α-cristobalite SiO2(101) with 4.9 single silanols per nm², band of the symmetric C-H stretch of CH3 bonded to Si (3 modes per cell) at the reacting site before the step O-SiMe3* + SiH(NMe2)3 → O-SiH(NMe2)2* + SiMe3(NMe2) (earlier: SiMe3(NMe2) binds at O-H and loses NMe2 as HNMe2), 1.6 nm² cell by GGA-PBEsol → mean bond length ⟨r⟩ of the stretching bonds 1.104 Å